Formula & Symmetry & Method & Worst-axis ρ_0λ [×10⁻¹⁶ Ω m²] \\
\hline
Au3In2Ga2 & C2/m, #12 & DFT (r2SCAN) & 17.2 \\
Y2Cu4GaGe3 & P-4m2, #115 & DFT (r2SCAN) & 19.8 \\
Sc3AsP2 & P-3m1, #164 & DFT (r2SCAN) & 49.0 \\
Zr2Cr4Al3C3 & C2/c & DFT (r2SCAN) & 59.8 \\